First-principles data

Task: estimate the PET-OMAD-S (machine-learned potential) result for Sr4Ir4Ga2SnGe (I4mm).
Answer: bulk modulus 51 GPa

Task: estimate the GFN1-xTB (tight binding) result for tetragonal Ga₄BP₅ (I-4m2).
Answer: bulk modulus 81 GPa